Calculated properties

O interstitial near SiO$_2$ on polar-face 4H-SiC (2.0 Å into the amorphous SiO2 from interface 2, the C face, (000-1), of 4H-SiC against SiO2, bonded to 1 O + 1 Si at charge 0, bonded to 2 Si at charge -2) was studied in HSE06 (remark: one site in one model; its rebonding leaves an atom further out short of a bond; its depth differs with its charge; this method missed its lab check), where its Fermi level above the 4H-SiC VBM at which charge states 0 and -1 have equal formation energy equals 1.19 eV, its E$_C$ − ε(0/-1) of 4H-SiC equals 1.95 eV, its (0/-1) charge transition level above the a-SiO$_2$ VBM equals 3.46 eV and its E$_{CBM}$(a-SiO$_2$) − ε(0/-1) equals 4.01 eV.